Within PBEsol, Heusler HfCu₂Al (remark: without LO-TO splitting) is found to have a highest phonon wavenumber at q = 0 (without LO–TO splitting) of 262 1/cm.
Within PBEsol, BaScIn₂ in P4/mmm is found to have a formation enthalpy of -0.45 eV/atom.
Measurements on MgSiO3 (enstatite, Pbca) find a band gap of 8.8 eV (300 K, normal-incidence specular reflectance). akimotoite (MgSiO₃) in R3̄ was studied in DD-RSH-CAM, where its calculated lowest direct band-gap energy E_dir equals 10.50 eV.
Mn in R3̄m (biaxial ε∥ = -1%, (0001) plane) was studied in PBEsol+DMFT, where its largest long-lived d-shell local moment in the paramagnetic state equals 0.477 Bohr magnetons, its highest instantaneous on-site magnetic moment of the d electrons equals 2.066 Bohr magnetons and its mass enhancement factor equals 1.575.
Li2ZnGeS2Se2 in C2 was studied in r²SCAN (remark: doubtful), where its electron effective mass equals 0.26 m_0.
Zn4SeSPo2 in I-4 (+3% uniaxial strain along [110]) was studied in PET-MAD-S 1.6 (machine-learned potential) (remark: without LO-TO splitting), where its highest phonon wavenumber at q = 0 (without LO–TO splitting) equals 267 1/cm.
TiGe3O8 in P-4m2 was studied in r²SCAN, where its calculated band gap equals 4.34 eV.
HfZrO₄ in I4̄m2 was studied in DD-PBE0, where its calculated band gap equals 6.47 eV.
Within Stillinger-Weber (force field), CdHgTe₂ in P4̄m2 (superlattice with 3/3 periodicity) is found to have an atomic volume of 33.8 A^3/atom.
HgGaS2 in I4/mcm (on the lattice of InGaS2) was studied in PBEsol (remark: without LO-TO splitting), where its highest phonon wavenumber at q = 0 (without LO–TO splitting) equals 340 1/cm.
Within r²SCAN, Na2TlSbSe4 in I-42m (remark: without LO-TO splitting) is found to have a highest phonon wavenumber at q = 0 (without LO–TO splitting) of 251 1/cm.
Within r²SCAN+rVV10, La₃H₂FCl₆ in Cm is found to have a formation enthalpy of -2.58 eV/atom.
Sc₃PdAg₂ in P4/mmm was studied in PET-OMat-S (machine-learned potential), where its formation enthalpy equals -0.49 eV/atom.
Ta₃GaC in Cmcm was studied in PET-OMAD-S (machine-learned potential), where its min. optical phonon freq. at Γ (imag. as negative) equals 83.71 1/cm.
Within PBEsol, RhAl in P2/m is found to have a λep of 0.381 and an average distance an electron travels between collisions at room temperature of 6.912 nm.
Within r²SCAN, RuPt in Pmma (at the lattice parameters of FePt) is found to have an avg. NN distance rNN of 2.651 angstrom and an average Ru-site bond length (12 nearest neighbors) of 2.694 angstrom.
Within PBEsol, Sr4SnTe5 in I4/mmm (+0.75% uniaxial strain along [001]) is found to have a strain energy of 0.533 meV per atom and a tension-positive uniaxial stress of 0.637 GPa.
ZrIr₂In in I4/mmm was studied in BLYP, where its formation enthalpy equals -0.62 eV/atom.
Within HSE06, Rb₂HfCl₄Br₂ in I4/m (remark: without LO-TO splitting) is found to have a highest phonon wavenumber at q = 0 (without LO–TO splitting) of 309 1/cm.
Within HSE06, Co₄SiGe in Imma (at the lattice parameters of Pd₄SiGe) is found to have a near-Fermi-level density of states (DOS, window half-width ≈ 0.4 eV) of 0.272 states/eV per atom, a spin polarization P close to the Fermi level of 20.41 % and a maximum spin magnetic moment on a single atom of 2.281 Bohr magnetons.
Within r²SCAN, ZrNbMo₂N₄ in Pmm2 is found to have a formation enthalpy of -1.00 eV/atom.
Within r²SCAN+rVV10, WTlOBr₄ in C2/m (biaxial ε∥ = +0.8%, (100) plane) is found to have a unit-cell edge length a of 12.92 angstrom, a lattice parameter b of 3.812 angstrom, a length of lattice vector c of 7.837 angstrom, a mass density of 6.571 g/cc, an avg. NN distance rNN of 2.455 angstrom and a minimum first-shell coordination distance d_min of Tl of 3.310 angstrom.
Within HSEsol, In₃Ga₂AsP₄ in Imm2 is found to have a calculated band gap of 1.31 eV.
Within LDA, SnMgSe₂ in P6₃mc is found to have an atomic volume of 26.7 A^3/atom.
Ag₂AlGaS₄ in I4̄ was studied in PBEsol, where its min. optical phonon freq. at Γ (imag. as negative) equals 35.13 1/cm, its mean high-frequency relative permittivity equals 6.782, its isotropically averaged refractive index n(λ → ∞) equals 2.604 and its birefringence n∥ − n⊥ relative to the optic axis equals -0.055.
BaSr₃Co₂Pd₂N₂ in Fmmm (biaxial ε∥ = +0.5%, (010) plane) was studied in SCAN+rVV10, where its near-Fermi-level density of states (DOS, window half-width ≈ 0.2 eV) equals 0.395 states/eV per atom.
CsSnH in Ama2 was studied in BEEF-vdW, where its hole effective mass mh* harmonically averaged over directions equals 2.031 m_0, its G_VRH equals 5.55 GPa, its VRH-averaged elastic modulus E equals 14.18 GPa, its Poisson's ratio (Hill) equals 0.279 and its isotropic aggregate VP equals 2.181 km s⁻¹.
SrAlF6 in Fm-3m (on the lattice of CaAlF6) was studied in HSE06, where its calculated band gap equals 0.00 eV.
Within AM05, BaCa₅Ga₂O₂ in I4/mmm is found to have a near-Fermi-level density of states (DOS, window half-width ≈ 0.4 eV) of 0.464 states/eV per atom.
Within r²SCAN+SOC, TaNi in P4/nmm (biaxial ε∥ = +1.5%, (001) plane) is found to have an atomic volume of 14.5 A^3/atom.
Mg₃Zn₃SSe₂Te₃ in Pm was studied in r²SCAN (remark: doubtful), where its hole effective mass mh* harmonically averaged over directions equals 0.429 m_0.
Ga2Al5As2Sb5 in R3m was studied in PBEsol (remark: doubtful: the gap is so narrow that the bands may be inverted), where its hole effective mass mh* harmonically averaged over directions equals 0.122 m_0.